At the DFT-PBE level, LaNi2As2 (space group I4/mmm) shows a density of states within about 0.2 eV of the Fermi energy of 0.509 states/eV per atom.
According to DFT-PBEsol, Fe2PBr (space group R-3m) (at 9 gigapascals) (remark: doubtful) has a density of states within about 0.2 eV of the Fermi energy of 0.482 states/eV per atom and a near-EF spin polarization of -53.32 %.
According to DFT-PBE, CuCrWS4 (space group P2/m) has a density of states within about 0.2 eV of the Fermi energy of 0.326 states/eV per atom, a near-EF spin polarization of -34.92 % and a largest atomic spin magnetic moment of 2.261 μ_B.
According to DFT-PBE, ZrNb3 (space group Cmmm) (+2.4% biaxial strain parallel to (001), zero out-of-plane strain) has a density of states within about 0.2 eV of the Fermi energy of 1.627 states/eV per atom and an average electron speed at the Fermi level of 3.402 10⁵ m/s.
According to DFT-PBE, LiTiAg2 (space group Fm-3m) has a density of states within about 0.2 eV of the Fermi energy of 0.990 states/eV per atom and an average electron speed at the Fermi level of 2.967 10⁵ m/s.
At the DFT (LDA) level, CuGe3Te4 (space group Cmmm) (+1.6% strain along [001], no Poisson relaxation) shows a density of states within about 0.2 eV of the Fermi energy of 0.399 states/eV per atom, an elastic strain energy of 2.136 meV atom⁻¹ and a σ (uniaxial, tension positive) of 1.716 GPa.
According to DFT (LDA), Mo3Ir (space group Pm-3n) (under biaxial strain of -1.5% in the (110) plane) has a density of states within about 0.2 eV of the Fermi energy of 1.195 states/eV per atom.
At the DFT (r2SCAN) level, palladium monosilicide (space group P213) shows a density of states within about 0.2 eV of the Fermi energy of 0.288 states/eV per atom.